With LAK, we obtain for intermetallic Y5Ir2 (space group C2/c, #15) (r²SCAN geometry, b < c < a setting) a mean Fermi velocity of 2.10 ×10⁵ m/s. Calculations on intermetallic Lu3Os (space group Pnma, #62) (structure optimized with r2SCAN, axes chosen so that b > a > c) with GGA-PBEsol yield a mean Fermi velocity of 2.69 ×10⁵ m/s. Calculations on intermetallic SrIn4 (space group C2/m, #12) (r²SCAN geometry, b < c < a setting) with GGA-PBEsol yield a mean Fermi velocity of 7.41 ×10⁵ m/s. Calculations on intermetallic BaAl2 (space group Fd-3m, #227) (r2SCAN-optimized geometry) with LAK yield a mean Fermi velocity of 7.39 ×10⁵ m/s. With LAK, we obtain for CuBi (space group Pmma) (r2SCAN structure, axes b < a < c) (remark: without dispersion, so weakly bound layers or chains may lie too far apart) a mean Fermi velocity of 9.32 ×10⁵ m/s. Calculations on LiMg2Ga (space group Fm-3m) (r2SCAN structure) with GGA-PBEsol yield a mean Fermi velocity of 7.29 ×10⁵ m/s. With r²SCAN, we obtain for rock salt mercuric telluride (space group Fm-3m, #225) (r2SCAN-optimized geometry) (remark: without dispersion, so weakly bound layers or chains may lie too far apart; the lattice has imaginary phonons at 295 K in one or more functionals) a mean Fermi velocity of 9.15 ×10⁵ m/s. With HSE, we obtain for Ca5Ge3 (calcium germanide) (space group I4/mcm, #140) (r2SCAN-optimized geometry) (remark: the structure isn't fully relaxed; its Fermi surface is small, so slight doping could change this greatly) a mean Fermi velocity of 2.75 ×10⁵ m/s.